Calculated properties

- La2P (Pnnm): GAM N(E) within ~0.2 eV of EF 1.811 states/eV per atom
- LaZrNi₂ (Amm2): r2SCAN ΔEf -0.25 eV per atom
- C₂H₆Zn (P2₁/c): PET-OMat-S+D3(BJ) (machine-learned potential) (remark: without LO-TO splitting) maximum zone-center phonon frequency (no LO-TO splitting) 3061 cm^-1
- SrIn₂PbCl₆ (R3): PET-MAD-S 1.6 (machine-learned potential) wavenumber of the lowest-lying optical phonon at the Brillouin zone centre (negative if imaginary) 30.27 cm^-1